Relaxed structures from a DFT study of N on O's site next to Y on Ti's site in TiO2 (I41/amd)

They can include metastable forms and reference structures, such as a clean host or a free molecule. Learned potentials proposed many of the starting structures, and made any amorphous part.

A periodic cell (NO107Ti53Y, charge +1, net moment 1 μB), relaxed in HSE06:
162
Lattice="-3.7593 7.5187 9.5863 -7.5187 3.7593 -9.5863 -13.1577 -1.8797 4.7931" pbc="T T T"
Ti -9.404 3.793 -7.144
O -7.519 3.768 -6.757
O -11.288 3.794 -6.738
O -13.174 3.75 -5.209
O -9.402 3.759 -5.19
Ti -11.296 3.74 -4.77
Ti -15.042 3.771 -4.796
Ti -7.519 3.764 -4.774
O -15.034 1.892 -4.368
O -11.289 1.859 -4.357
O -7.515 1.882 -4.369
O -3.756 1.872 -4.376
O -7.516 5.645 -4.376
O -18.789 1.876 -4.345
O -11.293 5.528 -4.236
O -18.758 3.754 -2.824
O -15.03 3.761 -2.818
O -7.519 3.757 -2.81
O -11.288 3.666 -2.737
O -11.281 7.447 -2.5
Ti -11.251 1.813 -2.371
Ti -18.803 1.894 -2.362
Ti -15.065 1.887 -2.401
Ti -7.507 1.877 -2.396
Ti -3.748 1.865 -2.403
Ti -15.044 5.642 -2.397
Ti -7.529 5.646 -2.398
Ti -11.275 5.486 -2.31
O -9.39 1.841 -1.971
O -16.912 1.895 -1.961
O -5.628 1.865 -1.992
O -16.883 5.642 -1.979
Ti -11.269 9.15 -1.972
O -13.167 1.847 -1.946
O -13.161 5.591 -1.93
O -9.397 5.582 -1.949
O -18.794 1.886 -0.4
O -15.038 1.891 -0.403
O -11.277 1.864 -0.402
O -7.511 1.857 -0.424
O -3.744 1.88 -0.438
O -18.768 5.644 -0.445
O -15.039 5.657 -0.399
O -7.517 5.655 -0.424
O -11.275 5.593 -0.339
O -11.277 9.361 -0.166
Ti -16.914 1.879 0.018
Ti -9.39 1.859 0.005
Ti -5.638 1.873 -0.017
Ti -1.879 1.871 -0.005
Ti -13.168 1.981 -0.044
Ti -20.625 5.64 -0.035
Ti -16.906 5.641 -0.003
Ti -9.39 5.63 0.025
Ti -5.65 5.626 -0.027
Ti -13.17 5.683 0.007
Ti -13.268 9.428 0.093
O -9.384 -0.024 0.41
O -5.637 -0.003 0.421
O -9.367 3.739 0.412
O -16.918 3.759 0.423
O -13.174 3.779 0.447
O -5.665 3.751 0.363
O -16.933 7.52 0.43
O -9.363 7.509 0.449
O -1.901 0.005 0.45
O -13.16 0.071 0.498
O -13.185 7.529 0.453
O -5.671 5.64 1.942
O -9.472 1.845 1.969
O -16.889 1.87 1.985
O -5.651 1.875 1.958
O -1.86 1.884 1.971
O -20.707 5.642 1.969
O -16.924 5.641 1.981
O -9.429 5.628 1.989
O -13.164 5.675 2.011
O -16.929 9.404 1.986
O -13.213 9.42 2.044
O -9.347 9.401 2.039
O -13.163 1.948 2.059
Ti -5.63 3.749 2.346
Ti -9.408 -0.023 2.388
Ti -5.647 0.006 2.4
Ti -13.15 0.236 2.433
Ti -9.392 3.734 2.371
Ti -16.922 3.762 2.386
Ti -13.146 3.877 2.449
Ti -20.671 7.507 2.408
Ti -16.926 7.51 2.388
Ti -9.424 7.49 2.405
Ti -13.164 7.555 2.433
O -3.759 3.773 2.637
O -7.583 3.713 2.746
O -14.999 -0.079 2.794
O -11.313 -0.087 2.793
O -7.531 0.005 2.809
O -18.804 3.759 2.794
O -15.049 3.783 2.81
O -11.299 3.774 2.815
O -18.805 7.52 2.816
O -15.048 7.522 2.82
O -11.282 7.545 2.822
O -7.535 7.486 2.808
O -22.547 7.504 2.928
O -5.772 3.851 4.257
O -13.152 0.002 4.381
O -9.412 -0.008 4.355
O -16.928 3.752 4.366
O -13.162 3.793 4.384
O -9.418 3.768 4.358
O -20.643 7.532 4.408
O -16.918 7.522 4.376
O -13.157 7.527 4.386
O -9.395 7.515 4.386
Ti -11.271 -0.016 4.804
Ti -15.061 3.745 4.759
Ti -11.275 3.757 4.783
Ti -7.559 3.763 4.762
Ti -18.764 7.535 4.806
Ti -15.042 7.524 4.781
Ti -11.273 7.527 4.806
Ti -7.527 7.512 4.795
Y -3.758 3.857 4.895
Ti -22.448 7.528 4.902
O -15.009 1.87 5.151
O -11.274 1.873 5.182
O -7.528 1.885 5.211
O -18.805 5.644 5.184
O -15.031 5.636 5.175
O -11.275 5.646 5.204
O -7.535 5.647 5.229
O -15.024 3.757 6.735
O -11.229 3.763 6.75
O -7.474 3.765 6.764
O -18.829 7.526 6.764
O -15.014 7.491 6.763
O -11.263 7.516 6.769
O -7.494 7.508 6.771
Ti -15.038 1.881 7.145
Ti -18.873 5.622 7.12
Ti -14.955 5.608 7.119
Ti -11.273 1.885 7.157
Ti -11.242 5.632 7.162
Ti -7.518 5.627 7.2
O -13.088 1.871 7.533
O -16.921 5.691 7.489
O -13.131 5.609 7.579
O -9.384 5.637 7.613
O -5.646 5.643 7.727
O -14.9 1.96 9.051
O -18.793 5.668 9.113
O -15.035 5.659 9.102
O -11.283 5.64 9.155
O -7.557 5.636 9.209
Ti -16.921 5.902 9.317
Ti -13.152 5.624 9.575
Ti -9.437 5.644 9.61
O -13.133 3.763 10.015
N -16.916 4.269 10.428
O -16.91 5.236 11.342
O -13.184 5.621 11.555

A periodic cell (NO107Ti53Y, charge -2), relaxed in HSE06:
162
Lattice="-3.7593 7.5187 9.5863 -7.5187 3.7593 -9.5863 -13.1577 -1.8797 4.7931" pbc="T T T"
Ti -9.395 3.766 -7.175
O -11.288 3.786 -6.794
O -7.508 3.759 -6.769
O -13.181 3.721 -5.229
O -9.384 3.726 -5.22
Ti -15.05 3.765 -4.793
Ti -11.288 3.762 -4.827
Ti -7.518 3.76 -4.792
O -11.269 1.841 -4.382
O -15.009 1.897 -4.358
O -7.5 1.876 -4.375
O -3.76 1.888 -4.372
O -11.287 5.518 -4.433
O -7.518 5.635 -4.37
O -18.767 1.893 -4.34
O -11.277 7.352 -2.952
O -11.275 3.709 -2.826
O -18.807 3.773 -2.808
O -15.057 3.772 -2.813
O -7.515 3.755 -2.817
Ti -11.278 5.592 -2.452
Ti -18.787 1.892 -2.378
Ti -15.036 1.898 -2.393
Ti -11.267 1.868 -2.414
Ti -7.516 1.876 -2.401
Ti -3.756 1.877 -2.396
Ti -15.041 5.648 -2.386
Ti -7.521 5.64 -2.395
O -16.917 1.907 -1.968
O -13.159 1.881 -2.001
O -9.387 1.861 -1.991
O -5.639 1.88 -1.981
O -16.92 5.637 -1.962
O -13.166 5.612 -1.974
O -9.394 5.606 -1.98
O -18.793 1.895 -0.404
O -15.047 1.943 -0.426
O -11.258 1.932 -0.44
O -7.522 1.886 -0.43
O -3.764 1.864 -0.419
O -18.804 5.635 -0.415
O -15.045 5.667 -0.412
O -11.274 5.677 -0.432
O -7.519 5.651 -0.421
O -11.279 9.401 -0.147
Ti -16.91 1.89 0.007
Ti -13.152 1.892 -0.031
Ti -9.403 1.884 -0.008
Ti -5.644 1.874 -0.006
Ti -20.69 5.645 -0.004
Ti -16.924 5.645 0.009
Ti -13.149 5.644 -0.004
Ti -9.414 5.642 -0.005
Ti -5.646 5.638 0.003
Ti -13.189 9.396 0.087
Ti -9.409 9.401 0.087
O -9.404 0.008 0.418
O -5.691 0.002 0.427
O -1.915 0.005 0.439
O -13.153 0.133 0.357
O -16.926 3.769 0.432
O -13.15 3.817 0.425
O -9.387 3.769 0.412
O -5.654 3.753 0.397
O -16.967 7.505 0.447
O -13.184 7.521 0.455
O -9.36 7.512 0.45
O -16.917 1.884 1.982
O -13.16 1.941 1.97
O -9.404 1.887 1.965
O -5.675 1.876 1.964
O -1.831 1.879 1.969
O -20.663 5.635 1.981
O -16.916 5.634 1.997
O -9.434 5.632 1.979
O -5.648 5.628 1.972
O -13.14 5.655 2.001
O -16.94 9.398 2.007
O -13.199 9.406 2.052
O -9.347 9.401 2.054
Ti -13.157 0.055 2.335
Ti -9.409 0.004 2.389
Ti -5.657 0.002 2.4
Ti -5.639 3.748 2.381
Ti -16.917 3.758 2.408
Ti -13.154 3.78 2.399
Ti -9.396 3.762 2.393
Ti -20.638 7.517 2.44
Ti -16.91 7.506 2.424
Ti -13.149 7.511 2.424
Ti -9.383 7.506 2.415
O -3.761 3.706 2.715
O -15.042 0.03 2.81
O -11.277 0.044 2.815
O -7.538 0.024 2.815
O -18.797 3.755 2.818
O -15.039 3.776 2.817
O -11.277 3.764 2.824
O -7.54 3.779 2.801
O -18.777 7.518 2.844
O -15.034 7.51 2.817
O -11.27 7.539 2.826
O -7.528 7.471 2.814
O -22.403 7.517 2.979
O -5.669 3.692 4.326
O -13.156 -0.028 4.36
O -9.406 -0.012 4.373
O -16.918 3.741 4.377
O -13.153 3.757 4.381
O -9.396 3.758 4.373
O -16.894 7.505 4.386
O -13.143 7.5 4.387
O -9.389 7.5 4.39
O -20.6 7.527 4.469
Ti -3.761 3.835 4.715
Ti -15.024 -0.003 4.782
Ti -11.292 0.005 4.791
Ti -15.034 3.758 4.792
Ti -11.274 3.761 4.791
Ti -7.512 3.763 4.786
Ti -18.804 7.525 4.836
Ti -15.04 7.521 4.795
Ti -11.27 7.516 4.797
Ti -7.501 7.515 4.795
N -3.76 5.638 4.932
O -15.023 1.866 5.188
O -11.277 1.878 5.21
O -7.526 1.881 5.217
O -18.773 5.63 5.214
O -15.024 5.622 5.195
O -11.273 5.635 5.21
O -7.488 5.637 5.236
O -15.043 3.746 6.759
O -11.256 3.758 6.765
O -7.544 3.758 6.773
O -18.827 7.528 6.791
O -15.015 7.504 6.766
O -11.276 7.514 6.772
O -7.535 7.522 6.775
Ti -15.037 1.866 7.173
Ti -11.281 1.882 7.195
Ti -18.79 5.637 7.179
Ti -15.039 5.634 7.168
Ti -11.299 5.632 7.194
Ti -7.573 5.637 7.232
Y -3.768 5.642 7.194
O -16.922 5.672 7.511
O -13.141 1.913 7.597
O -13.152 5.608 7.582
O -9.429 5.64 7.641
O -5.808 5.637 7.772
O -15.012 1.805 9.119
O -18.82 5.708 9.132
O -15.015 5.704 9.116
O -11.32 5.629 9.167
O -7.611 5.631 9.274
Ti -16.913 5.564 9.51
Ti -13.175 5.633 9.586
Ti -9.422 5.634 9.629
O -13.198 3.755 10.026
O -16.911 5.812 11.426
O -13.151 5.644 11.563

A periodic cell (NO107Ti53Y, charge +1, net moment 1 μB), relaxed in DD-r2SCAN (16.6% exact exchange):
162
Lattice="-3.7584 7.5168 9.5413 -7.5168 3.7584 -9.5413 -13.1544 -1.8792 4.7706" pbc="T T T"
Ti -9.403 3.792 -7.109
O -11.286 3.795 -6.715
O -7.518 3.763 -6.732
O -13.172 3.749 -5.179
O -9.401 3.759 -5.158
Ti -15.04 3.769 -4.776
Ti -7.518 3.762 -4.752
Ti -11.295 3.743 -4.748
O -15.032 1.89 -4.357
O -7.515 1.881 -4.357
O -3.754 1.87 -4.365
O -7.515 5.643 -4.364
O -18.781 1.875 -4.33
O -11.287 1.86 -4.346
O -11.293 5.536 -4.225
O -18.757 3.753 -2.805
O -15.027 3.759 -2.8
O -7.519 3.755 -2.791
O -11.286 3.669 -2.723
O -11.28 7.451 -2.476
Ti -11.251 1.814 -2.366
Ti -18.799 1.894 -2.351
Ti -15.061 1.886 -2.393
Ti -7.508 1.876 -2.386
Ti -3.749 1.864 -2.394
Ti -15.038 5.641 -2.387
Ti -7.529 5.645 -2.388
Ti -11.274 5.491 -2.303
O -9.389 1.841 -1.972
O -16.909 1.895 -1.96
O -5.628 1.863 -1.992
O -16.88 5.64 -1.979
Ti -11.268 9.157 -1.956
O -13.164 1.847 -1.949
O -13.158 5.591 -1.93
O -9.397 5.582 -1.949
O -18.79 1.885 -0.391
O -15.034 1.889 -0.399
O -11.276 1.865 -0.397
O -7.511 1.853 -0.417
O -3.744 1.88 -0.431
O -18.764 5.641 -0.439
O -15.035 5.655 -0.393
O -7.517 5.654 -0.417
O -11.274 5.59 -0.332
O -11.275 9.366 -0.151
Ti -16.909 1.876 0.015
Ti -9.389 1.858 0.002
Ti -5.637 1.871 -0.019
Ti -1.878 1.868 -0.008
Ti -13.164 1.981 -0.046
Ti -20.62 5.638 -0.037
Ti -16.902 5.638 -0.006
Ti -9.389 5.628 0.023
Ti -5.649 5.622 -0.031
Ti -13.166 5.683 0.007
Ti -13.267 9.426 0.096
O -9.386 -0.025 0.398
O -5.635 -0.005 0.41
O -1.907 0.004 0.443
O -9.365 3.737 0.4
O -5.666 3.748 0.351
O -16.914 3.757 0.412
O -13.173 3.778 0.437
O -16.93 7.516 0.419
O -13.179 7.527 0.444
O -9.365 7.507 0.439
O -13.156 0.074 0.478
O -5.671 5.637 1.936
O -9.472 1.844 1.965
O -16.885 1.867 1.98
O -13.16 1.938 2.05
O -5.651 1.873 1.953
O -1.857 1.882 1.966
O -20.704 5.641 1.965
O -16.92 5.638 1.976
O -9.427 5.624 1.985
O -13.162 5.671 2.007
O -16.925 9.4 1.982
O -13.214 9.417 2.043
O -9.343 9.397 2.038
Ti -5.63 3.746 2.332
Ti -9.406 -0.025 2.374
Ti -5.646 0.005 2.387
Ti -13.148 0.219 2.413
Ti -9.393 3.731 2.357
Ti -16.92 3.76 2.372
Ti -13.145 3.867 2.433
Ti -20.667 7.505 2.395
Ti -16.923 7.507 2.375
Ti -13.161 7.549 2.421
Ti -9.423 7.487 2.394
O -3.758 3.771 2.616
O -7.58 3.709 2.725
O -14.996 -0.086 2.771
O -11.311 -0.094 2.771
O -7.53 0.004 2.787
O -18.801 3.756 2.771
O -15.045 3.778 2.786
O -11.297 3.77 2.791
O -18.8 7.517 2.795
O -15.045 7.518 2.798
O -11.28 7.543 2.8
O -7.534 7.482 2.787
O -22.543 7.506 2.909
O -5.771 3.854 4.242
O -9.411 -0.008 4.339
O -16.924 3.748 4.35
O -9.417 3.766 4.341
O -13.149 -0.007 4.362
O -13.16 3.789 4.367
O -20.638 7.528 4.392
O -16.914 7.518 4.36
O -13.154 7.524 4.372
O -9.394 7.512 4.371
Ti -15.058 3.741 4.734
Ti -7.558 3.761 4.737
Ti -11.27 -0.018 4.779
Ti -11.274 3.754 4.757
Ti -18.759 7.532 4.781
Ti -15.04 7.521 4.757
Ti -11.271 7.524 4.783
Ti -7.525 7.508 4.77
Y -3.758 3.87 4.873
Ti -22.442 7.526 4.882
O -15.003 1.867 5.117
O -11.274 1.87 5.148
O -18.8 5.641 5.149
O -15.027 5.633 5.14
O -7.526 1.884 5.178
O -11.274 5.643 5.17
O -7.535 5.644 5.196
O -15.022 3.754 6.706
O -11.227 3.761 6.722
O -7.472 3.763 6.737
O -18.825 7.522 6.737
O -15.012 7.489 6.735
O -11.262 7.513 6.742
O -7.495 7.505 6.744
Ti -15.033 1.877 7.11
Ti -11.269 1.883 7.122
Ti -18.869 5.618 7.083
Ti -14.953 5.604 7.08
Ti -11.24 5.63 7.126
Ti -7.516 5.625 7.166
O -16.917 5.686 7.441
O -13.087 1.871 7.491
O -13.129 5.606 7.534
O -9.383 5.634 7.569
O -5.644 5.645 7.685
O -14.898 1.96 9.014
O -11.282 5.638 9.116
O -18.788 5.662 9.073
O -15.034 5.653 9.062
O -7.556 5.63 9.171
Ti -16.917 5.903 9.269
Ti -13.151 5.621 9.528
Ti -9.437 5.641 9.563
O -13.129 3.76 9.96
N -16.913 4.279 10.39
O -16.906 5.257 11.3
O -13.179 5.619 11.505

A periodic cell (NO107Ti53Y, charge -2), relaxed in DD-r2SCAN (16.6% exact exchange):
162
Lattice="-3.7584 7.5168 9.5413 -7.5168 3.7584 -9.5413 -13.1544 -1.8792 4.7706" pbc="T T T"
Ti -9.392 3.763 -7.144
O -11.285 3.784 -6.773
O -7.506 3.75 -6.747
O -13.176 3.719 -5.2
O -9.382 3.724 -5.191
Ti -15.045 3.762 -4.773
Ti -11.285 3.758 -4.807
Ti -7.515 3.757 -4.772
O -11.265 1.84 -4.373
O -7.497 1.872 -4.364
O -3.76 1.885 -4.362
O -11.283 5.518 -4.421
O -7.513 5.631 -4.359
O -18.76 1.89 -4.329
O -15.004 1.893 -4.348
O -11.273 7.349 -2.934
O -11.271 3.706 -2.811
O -18.805 3.769 -2.79
O -15.051 3.768 -2.796
O -7.512 3.751 -2.8
Ti -18.781 1.889 -2.369
Ti -15.031 1.895 -2.385
Ti -11.264 1.865 -2.407
Ti -7.513 1.873 -2.393
Ti -3.755 1.874 -2.388
Ti -15.036 5.644 -2.378
Ti -11.275 5.589 -2.444
Ti -7.518 5.636 -2.387
O -16.912 1.906 -1.968
O -13.154 1.877 -2.002
O -9.384 1.86 -1.991
O -5.637 1.877 -1.982
O -16.915 5.631 -1.962
O -13.162 5.608 -1.975
O -9.39 5.601 -1.98
O -18.787 1.893 -0.398
O -15.042 1.939 -0.42
O -11.256 1.928 -0.434
O -7.519 1.883 -0.424
O -3.762 1.862 -0.413
O -18.799 5.631 -0.409
O -7.516 5.647 -0.414
O -15.04 5.662 -0.406
O -11.27 5.673 -0.426
O -11.275 9.396 -0.137
Ti -16.904 1.886 0.004
Ti -13.147 1.889 -0.034
Ti -9.399 1.881 -0.011
Ti -5.642 1.871 -0.009
Ti -20.685 5.641 -0.007
Ti -16.919 5.641 0.006
Ti -13.144 5.641 -0.008
Ti -9.411 5.638 -0.008
Ti -5.643 5.634 0.001
Ti -13.186 9.391 0.084
Ti -9.402 9.395 0.086
O -13.149 0.126 0.345
O -9.4 0.005 0.406
O -5.689 -0.002 0.414
O -1.915 0.002 0.428
O -5.652 3.749 0.386
O -16.92 3.765 0.42
O -13.146 3.812 0.413
O -9.384 3.765 0.401
O -16.962 7.501 0.435
O -13.181 7.516 0.444
O -9.356 7.508 0.439
O -16.912 1.88 1.976
O -13.157 1.937 1.962
O -9.398 1.884 1.96
O -5.676 1.872 1.958
O -1.826 1.875 1.963
O -20.656 5.631 1.975
O -16.912 5.63 1.991
O -9.434 5.628 1.974
O -5.64 5.625 1.968
O -13.133 5.651 1.995
O -16.935 9.393 2.002
O -13.199 9.4 2.048
O -9.339 9.396 2.05
Ti -13.153 0.052 2.32
Ti -9.406 0.001 2.375
Ti -5.655 0 2.386
Ti -5.637 3.744 2.366
Ti -16.912 3.755 2.394
Ti -13.15 3.776 2.384
Ti -9.393 3.759 2.379
Ti -20.633 7.512 2.426
Ti -16.905 7.502 2.41
Ti -13.145 7.506 2.41
Ti -9.38 7.501 2.401
O -3.759 3.697 2.691
O -15.037 0.027 2.787
O -11.273 0.043 2.793
O -7.534 0.02 2.793
O -18.791 3.751 2.795
O -15.034 3.773 2.794
O -11.274 3.757 2.8
O -7.536 3.779 2.778
O -18.771 7.513 2.822
O -15.029 7.503 2.794
O -11.266 7.537 2.803
O -7.524 7.462 2.791
O -22.397 7.511 2.956
O -13.152 -0.032 4.343
O -5.666 3.683 4.309
O -9.403 -0.015 4.356
O -16.912 3.737 4.361
O -13.149 3.753 4.365
O -9.393 3.755 4.356
O -16.889 7.5 4.371
O -13.139 7.495 4.37
O -9.386 7.494 4.374
O -20.596 7.523 4.451
Ti -3.759 3.829 4.69
Ti -15.019 -0.007 4.756
Ti -11.288 0.001 4.766
Ti -15.029 3.754 4.766
Ti -11.27 3.756 4.765
Ti -7.508 3.76 4.76
Ti -18.796 7.521 4.81
Ti -15.033 7.516 4.769
Ti -11.265 7.511 4.772
Ti -7.496 7.51 4.77
N -3.758 5.634 4.896
O -15.017 1.863 5.154
O -11.273 1.874 5.176
O -7.525 1.878 5.183
O -18.768 5.626 5.179
O -15.019 5.618 5.16
O -11.269 5.631 5.176
O -7.482 5.633 5.201
O -15.042 3.743 6.732
O -11.25 3.754 6.737
O -7.543 3.755 6.745
O -15.007 7.5 6.737
O -11.274 7.51 6.744
O -7.532 7.517 6.747
O -18.824 7.524 6.763
Ti -15.033 1.863 7.136
Ti -18.785 5.633 7.143
Ti -15.035 5.631 7.131
Ti -11.278 1.879 7.159
Ti -11.295 5.628 7.158
Ti -7.571 5.633 7.195
Y -3.766 5.638 7.16
O -13.149 5.601 7.538
O -16.916 5.674 7.466
O -13.137 1.913 7.552
O -9.427 5.637 7.596
O -5.806 5.632 7.727
O -15.008 1.797 9.08
O -11.316 5.625 9.129
O -18.814 5.709 9.093
O -15.012 5.705 9.077
O -7.607 5.626 9.233
Ti -16.908 5.563 9.463
Ti -13.172 5.629 9.539
Ti -9.421 5.629 9.581
O -13.198 3.751 9.97
O -16.904 5.807 11.377
O -13.148 5.64 11.513

A periodic cell (NO107Ti53Y, charge +1, net moment 1 μB), relaxed in r2SCAN:
162
Lattice="-3.7774 7.5549 9.5809 -7.5549 3.7774 -9.5809 -13.221 -1.8887 4.7904" pbc="T T T"
Ti -9.45 3.811 -7.139
O -7.556 3.782 -6.764
O -11.343 3.815 -6.747
O -13.238 3.769 -5.197
O -9.449 3.78 -5.176
Ti -15.117 3.79 -4.796
Ti -11.353 3.767 -4.769
Ti -7.557 3.782 -4.771
O -18.874 1.884 -4.352
O -15.107 1.9 -4.379
O -11.343 1.872 -4.369
O -7.553 1.891 -4.38
O -3.773 1.879 -4.387
O -7.554 5.672 -4.385
O -11.35 5.572 -4.249
O -18.853 3.772 -2.814
O -15.105 3.779 -2.809
O -7.557 3.774 -2.799
O -11.344 3.691 -2.734
O -11.337 7.489 -2.484
Ti -11.307 1.824 -2.377
Ti -18.894 1.904 -2.36
Ti -15.138 1.895 -2.403
Ti -7.545 1.886 -2.396
Ti -3.766 1.872 -2.404
Ti -15.115 5.669 -2.397
Ti -7.567 5.674 -2.397
Ti -11.331 5.522 -2.315
O -16.995 1.906 -1.971
O -13.231 1.859 -1.962
O -9.437 1.853 -1.985
O -5.656 1.872 -2.004
O -9.444 5.611 -1.961
O -16.966 5.668 -1.99
Ti -11.324 9.206 -1.957
O -13.225 5.62 -1.941
O -18.886 1.894 -0.389
O -15.111 1.897 -0.397
O -11.333 1.875 -0.397
O -7.549 1.861 -0.416
O -3.763 1.891 -0.43
O -18.859 5.669 -0.438
O -15.112 5.682 -0.391
O -7.555 5.682 -0.415
O -11.331 5.617 -0.33
O -11.332 9.414 -0.142
Ti -16.995 1.885 0.015
Ti -9.438 1.867 0.001
Ti -5.666 1.88 -0.02
Ti -1.886 1.879 -0.01
Ti -13.231 1.99 -0.048
Ti -5.678 5.649 -0.03
Ti -20.725 5.666 -0.035
Ti -16.988 5.666 -0.005
Ti -13.232 5.711 0.006
Ti -9.438 5.656 0.023
Ti -13.336 9.474 0.098
O -5.695 3.767 0.349
O -9.433 -0.025 0.396
O -5.662 -0.005 0.408
O -1.917 0.004 0.441
O -16.999 3.776 0.411
O -13.239 3.796 0.437
O -9.411 3.755 0.398
O -9.412 7.543 0.437
O -17.017 7.553 0.418
O -13.245 7.564 0.442
O -13.222 0.073 0.474
O -5.7 5.664 1.948
O -16.97 1.876 1.992
O -9.522 1.853 1.975
O -5.679 1.882 1.965
O -1.867 1.892 1.978
O -20.808 5.669 1.978
O -17.007 5.665 1.989
O -13.229 5.699 2.019
O -9.475 5.652 1.997
O -17.011 9.447 1.994
O -13.227 1.947 2.061
O -9.39 9.444 2.051
O -13.281 9.464 2.055
Ti -5.656 3.763 2.344
Ti -9.454 -0.025 2.384
Ti -5.674 0.004 2.397
Ti -13.214 0.216 2.417
Ti -9.438 3.748 2.366
Ti -17.005 3.777 2.383
Ti -13.21 3.886 2.442
Ti -20.772 7.543 2.407
Ti -17.009 7.544 2.385
Ti -9.472 7.523 2.402
Ti -13.228 7.586 2.431
O -3.777 3.791 2.628
O -7.616 3.726 2.734
O -15.073 -0.089 2.778
O -11.367 -0.097 2.778
O -7.567 0.004 2.794
O -18.896 3.775 2.78
O -15.121 3.797 2.794
O -11.353 3.788 2.798
O -7.573 7.52 2.795
O -18.895 7.556 2.805
O -15.121 7.556 2.806
O -11.337 7.582 2.807
O -22.657 7.545 2.919
O -5.797 3.876 4.264
O -13.216 -0.013 4.381
O -9.458 -0.007 4.36
O -17.01 3.766 4.373
O -13.225 3.807 4.389
O -9.464 3.785 4.362
O -9.442 7.55 4.391
O -20.742 7.564 4.415
O -16.999 7.556 4.383
O -13.221 7.562 4.393
Ti -11.329 -0.018 4.797
Ti -15.134 3.76 4.753
Ti -11.331 3.773 4.776
Ti -7.596 3.78 4.758
Ti -7.563 7.545 4.789
Ti -18.853 7.571 4.802
Ti -15.115 7.562 4.776
Ti -11.328 7.563 4.802
Y -3.777 3.899 4.899
Ti -22.555 7.564 4.904
O -15.076 1.876 5.135
O -11.331 1.88 5.165
O -7.563 1.894 5.196
O -18.895 5.669 5.167
O -15.102 5.662 5.157
O -11.33 5.671 5.187
O -7.575 5.672 5.215
O -15.098 3.773 6.737
O -11.284 3.779 6.753
O -7.51 3.782 6.769
O -15.088 7.528 6.766
O -7.533 7.542 6.775
O -18.921 7.561 6.769
O -11.32 7.551 6.772
Ti -15.109 1.886 7.141
Ti -18.965 5.645 7.11
Ti -15.027 5.632 7.107
Ti -11.327 1.892 7.151
Ti -11.295 5.658 7.154
Ti -7.553 5.653 7.197
O -13.155 1.881 7.519
O -17.003 5.715 7.464
O -13.195 5.635 7.561
O -9.43 5.664 7.598
O -5.673 5.675 7.715
O -14.975 1.972 9.056
O -18.883 5.688 9.114
O -15.109 5.679 9.103
O -11.339 5.666 9.157
O -7.596 5.656 9.213
Ti -17.003 5.931 9.3
Ti -13.219 5.648 9.567
Ti -9.487 5.669 9.604
O -13.194 3.779 9.999
N -16.998 4.306 10.436
O -16.992 5.287 11.358
O -13.245 5.647 11.556
